DFT results

At the DFT-r2SCAN level, ZnPt2In [Cmcm] shows a volume of 16 Å³ per atom.
At the PET-MAD-S 1.6 (machine-learned potential) level, Sr₂MgAs₂ [Cmc2₁] shows a mean lattice thermal conductivity at 300 K of 2.137 W/(m K) and a mean lattice thermal conductivity at 300 K with a single isotope of each element of 2.153 W/(m K).
At the DFT-HSE06 level, α-cristobalite GeO2 [P41212] shows a theoretical smallest direct gap of 5.551 eV. When GeO2 (rutile, P42/mnm) is measured, the optical gap is 5.35 eV (direct-allowed transition).
According to DFT-r2SCAN, In3AlP3As [R3m] has a density of 4.489 g/cm³, a mean distance to the nearest neighbour of 2.466 Å, a lattice constant a of 8.256 Å, a lattice constant c of 10.14 Å and a mean distance from the As site to its 4 nearest neighbours of 2.572 Å.